Calculated properties

Y2AuO2 (I4/mmm, tetragonal) / MACE-MPA-0 (machine-learned potential) / Voigt–Reuss–Hill shear modulus 19.72 GPa / modulus of elasticity (Hill average) 54.47 GPa / second-order elastic constant C11 135.6 GPa / second-order elastic constant C12 63.54 GPa / second-order elastic constant C13 46.42 GPa / second-order elastic constant C33 111.1 GPa
Hg3ZnSeTe3 (Pmm2, orthorhombic) / Stillinger-Weber (force field) / Voigt–Reuss–Hill shear modulus 16.42 GPa / modulus of elasticity (Hill average) 44.10 GPa / isotropic Poisson ratio (VRH) 0.343 / isotropic aggregate VP 3.007 km s⁻¹ / aggregate shear-wave velocity VS 1.471 km s⁻¹ / Debye temperature ΘD from the average sound velocity 156.8 K
NiSnIn (Imma) / SevenNet-0 (machine-learned potential) / Voigt–Reuss–Hill shear modulus 12.47 GPa / modulus of elasticity (Hill average) 35.72 GPa / isotropic Poisson ratio (VRH) 0.432 / isotropic aggregate VP 3.618 km s⁻¹ / aggregate shear-wave velocity VS 1.254 km s⁻¹ / Debye temperature ΘD from the average sound velocity 155.4 K
Hg6S2Te3Se (Cm, monoclinic) / Stillinger-Weber (force field) / Voigt–Reuss–Hill shear modulus 16.17 GPa / modulus of elasticity (Hill average) 43.73 GPa / isotropic Poisson ratio (VRH) 0.353 / isotropic aggregate VP 2.963 km s⁻¹ / aggregate shear-wave velocity VS 1.414 km s⁻¹ / Debye temperature ΘD from the average sound velocity 153.1 K
Ta2Si3C5 (P3m1, trigonal) / MACE-MPA-0 (machine-learned potential) / Voigt–Reuss–Hill shear modulus 73.85 GPa / modulus of elasticity (Hill average) 194.7 GPa / second-order elastic constant C11 304.3 GPa / second-order elastic constant C12 115.6 GPa / second-order elastic constant C13 120.0 GPa / second-order elastic constant C33 286.2 GPa
Ta2MoAsP2 (Amm2, orthorhombic) / PET-MAD-S 1.6 (machine-learned potential) / Voigt–Reuss–Hill shear modulus 114.7 GPa / modulus of elasticity (Hill average) 282.9 GPa / isotropic Poisson ratio (VRH) 0.233 / isotropic aggregate VP 5.637 km s⁻¹ / aggregate shear-wave velocity VS 3.325 km s⁻¹ / Debye temperature ΘD from the average sound velocity 436.6 K
TiMoN2 (P-6) / PET-OMAD-S (machine-learned potential) / Voigt–Reuss–Hill shear modulus 144.0 GPa / modulus of elasticity (Hill average) 368.6 GPa / second-order elastic constant C11 444.9 GPa / second-order elastic constant C12 235.3 GPa / second-order elastic constant C13 139.6 GPa / second-order elastic constant C33 599.5 GPa
CdPbTeO6 (P312, trigonal) / SevenNet-l3i5 (machine-learned potential) / Voigt–Reuss–Hill shear modulus 34.87 GPa / modulus of elasticity (Hill average) 93.25 GPa / second-order elastic constant C11 200.3 GPa / second-order elastic constant C12 115.5 GPa / second-order elastic constant C13 52.23 GPa / second-order elastic constant C33 101.7 GPa
Cs2CdCl3I (I4mm) / PET-MAD-S 1.6 (machine-learned potential) / Voigt–Reuss–Hill shear modulus 7.85 GPa / modulus of elasticity (Hill average) 20.26 GPa / second-order elastic constant C11 32.97 GPa / second-order elastic constant C12 9.45 GPa / second-order elastic constant C13 8.77 GPa / second-order elastic constant C33 25.93 GPa
Sc3ZnAlIn (I4/mmm, tetragonal) / PET-MAD-S 1.6 (machine-learned potential) / Voigt–Reuss–Hill shear modulus 35.86 GPa / modulus of elasticity (Hill average) 92.40 GPa / highest zone-center phonon frequency of the computed cell 274.9 cm⁻¹ / excess enthalpy over a mechanical mixture of P4/mmm Sc3ZnAl2 and P4/mmm Sc3ZnIn2 8.768 meV per atom / isotropic Poisson ratio (VRH) 0.288 / isotropic aggregate VP 5.063 km s⁻¹
Pb7Se4Te3 (R3m, rhombohedral) / MACE-MPA-0 (machine-learned potential) / Voigt–Reuss–Hill shear modulus 21.28 GPa / modulus of elasticity (Hill average) 54.46 GPa / second-order elastic constant C11 68.01 GPa / second-order elastic constant C12 23.89 GPa / second-order elastic constant C13 31.87 GPa / second-order elastic constant C33 59.43 GPa
Mg2Ga3 (R-3m, rhombohedral) / PET-OMat-S (machine-learned potential) / Voigt–Reuss–Hill shear modulus 11.03 GPa / modulus of elasticity (Hill average) 30.25 GPa / second-order elastic constant C11 45.68 GPa / second-order elastic constant C12 31.07 GPa / second-order elastic constant C13 34.69 GPa / second-order elastic constant C33 70.28 GPa
CsCa4P2As (P4/mmm) / MACE-MPA-0 (machine-learned potential) / Voigt–Reuss–Hill shear modulus 7.46 GPa / modulus of elasticity (Hill average) 19.99 GPa / second-order elastic constant C11 46.68 GPa / second-order elastic constant C12 18.04 GPa / second-order elastic constant C13 7.37 GPa / second-order elastic constant C33 34.38 GPa
Cs2NaTa3O9 (P-3m1, trigonal) / MACE-MPA-0+D3(BJ) (machine-learned potential) / Voigt–Reuss–Hill shear modulus 111.7 GPa / modulus of elasticity (Hill average) 277.3 GPa / second-order elastic constant C11 328.3 GPa / second-order elastic constant C12 101.5 GPa / second-order elastic constant C13 110.3 GPa / second-order elastic constant C33 308.3 GPa
NaAgIn2S4 (I-4, tetragonal) / MACE-MPA-0+D3(BJ) (machine-learned potential) / Voigt–Reuss–Hill shear modulus 10.92 GPa / modulus of elasticity (Hill average) 30.30 GPa / second-order elastic constant C11 62.86 GPa / second-order elastic constant C12 44.11 GPa / second-order elastic constant C13 41.91 GPa / second-order elastic constant C33 41.98 GPa
Ir4Ga3Zn (P4/mmm, tetragonal) / PET-OMat-S (machine-learned potential) / Voigt–Reuss–Hill shear modulus 85.03 GPa / modulus of elasticity (Hill average) 224.8 GPa / second-order elastic constant C11 332.0 GPa / second-order elastic constant C12 153.2 GPa / second-order elastic constant C13 148.8 GPa / second-order elastic constant C33 326.2 GPa